DFT results

1. aqueous cleavage of the Si-Si bond of Si(OSiH3)(SiH3)(OH)-SiH3 (a cluster model of silicon with oxygen) by HF2⁻, 3 added explicit waters, c(etchant) = 1 mol/L, along the associative path: LC-ωPBE-D3(BJ)/SMD//B3LYP-D4 (remark: this method missed its lab check) Gibbs free energy change from the separated reactants to the product complex at 25 °C -100.6 kJ mol⁻¹
2. OH⁻-mediated Ge–Si bond breaking with N(CH3)4⁺ participation in the SiGe model compound Ge(SiH3)(OH)2-SiH3 in water, explicit solvation by 3 extra waters, 1 molar etchant in preassociated form, associative channel: ωB97M-V/C-PCM//B3LYP-D4 (remark: this method missed its lab check) Gibbs free energy change from the separated reactants to the product complex at 25 °C -26.8 kJ mol⁻¹
3. the aqueous cleavage of the Si-Si bond of Si(OH)3-SiH3 (a cluster model of silicon) by water (helped by NH3), 3 further explicit waters, etchant at 1 mol/L, associative path: PBE0-D3(BJ)/SMD//B3LYP-D4 (remark: this method missed its lab check) Gibbs free energy change from the separated reactants to the product complex at 25 °C -80.2 kJ mol⁻¹
4. the aqueous cleavage of the Ge-O bond of Ge(OH)3-OSi(OH)3 (a cluster model of SiGe's oxide) by HF with H3O⁺, 3 further explicit waters, etchant at 1 mol/L, its parts already together, associative path: r²SCAN-D4/SMD//B3LYP-D4 (remark: this method missed its lab check) Gibbs free energy change from the separated reactants to the product complex at 25 °C 14.3 kJ mol⁻¹
5. aqueous cleavage of the Si-O bond of SiF2-O in the ring SiF2O(SiH2O)4 (a cluster model of SiO2) by F⁻, 3 added explicit waters, c(etchant) = 1 mol/L, along the associative path: r²SCAN-D4/SMD//B3LYP-D4 (remark: this method missed its lab check) Gibbs free energy change from the separated reactants to the product complex at 25 °C -9.5 kJ mol⁻¹
6. neutral Si–N hydrolysis of Si(OH)3-NHSi(OH)3 (Si3N4 cluster model) in water, associative route in pure H₂O, 3 explicit waters in addition to the reactants: ωB97M-V/C-PCM//B3LYP-D4 (remark: this method missed its lab check) Gibbs free energy change from the separated reactants to the product complex at 25 °C -27.6 kJ mol⁻¹
7. the aqueous cleavage of the B-N bond of B(OH)2-NHB(NH2)2 (a cluster model of boron nitride) by HF with H3O⁺, 3 further explicit waters, etchant at 1 mol/L, its parts already together, associative path: ωB97M-V/C-PCM//B3LYP-D4 (remark: this method missed its lab check) Gibbs free energy change from the separated reactants to the product complex at 25 °C -56.3 kJ mol⁻¹
8. the aqueous cleavage of the Si-O bond of Si(OSiH3)F2-OSiH3 (a cluster model of SiO2) by water (helped by F⁻), 3 further explicit waters, etchant at 1 mol/L, associative path: PBE0-D3(BJ)/SMD//B3LYP-D4 (remark: this method missed its lab check) Gibbs free energy change from the separated reactants to the product complex at 25 °C 20.7 kJ mol⁻¹